When ordered ZnSe0.25S0.25Te0.5 (Aem2) is calculated with PET-OMat-S (machine-learned potential), the enthalpy of formation is -0.59 eV atom⁻¹.